First-principles data

tetragonal Pt2SeS (P-4m2) by r2SCAN+rVV10 → density 10.48 g/cm³, energy above competing phases 39 meV/atom, cohesive energy 4.92 eV/atom
inverse spinel SnZn2O4 (Imma) by r2SCAN+rVV10 → density 6.45 g/cm³, energy above competing phases 13 meV/atom, cohesive energy 4.35 eV/atom; vs experimental value: SnZn2O4 (spinel, Fd-3m): density = 6.393 g/cm³ (X-ray density)
trigonal PrSiI (P-3m1) by rev-vdW-DF2 → density 5.55 g/cm³, energy above competing phases -25 meV/atom, states at Fermi level 0.27 per eV per atom
Heusler InZrCu2 by r2SCAN meta-GGA → density 8.49 g/cm³, energy above competing phases -27 meV/atom, cohesive energy 4.25 eV/atom, states at Fermi level 0.32 per eV per atom